BeP$_{2}$O$_{6}$ (P6$_{1}$, hexagonal) was studied in DD-r2SCANH, where its energy by which the lowest direct gap exceeds the band gap with the DD-r2SCANH functional equals 0.10 eV. Within DD-r2SCANH, ScAlO$_{3}$ perovskite (Pnma, orthorhombic) is found to have an energy by which the lowest direct gap exceeds the band gap with the DD-r2SCANH functional of 0.17 eV.